Computed values

compound & system & theory & remark & log10 of the rate constant (s⁻¹) for reaction from the adsorbed state at 100 °C & log10 of the rate constant (s⁻¹) for reaction from the adsorbed state at 200 °C & log10 of the rate constant (s⁻¹) for reaction from the adsorbed state at 300 °C & log10 of the rate constant (s⁻¹) for reaction from the adsorbed state at 400 °C \\
\hline
β-Si$_{3}$N$_{4}$(0001) surface with 6.0 NH$_{2}$/nm² and 6.0 NH/nm² & reaction N-H* + Sn(tBu)(NMe2)3 → N-Sn(tBu)(NMe2)2* + HNMe2 (first ligand exchange), A$_{cell}$ = 1.50 nm² & transition-state theory on rev-vdW-DF2//r2SCAN+rVV10 & r2SCAN+rVV10 missed its lab check on barriers & -2.8 & 0.5 & 2.7 & 4.2 \\
SiO$_{2}$(101) (α-cristobalite, 4.9 single silanols/nm²) & reaction O-GaMe2* + tBuOH → O-GaMe(OtBu)* + CH4 (co-reactant's ligand exchange; following O-H* + GaMe3 → O-GaMe2* + CH4; the grafted Ga is bonded to one O and one OH of the surface), A$_{cell}$ = 1.63 nm² & transition-state theory on HSE06-D3(BJ)//r2SCAN+rVV10 & r2SCAN+rVV10 missed its lab check on barriers & -2.3 & 0.9 & 2.9 & 4.4 \\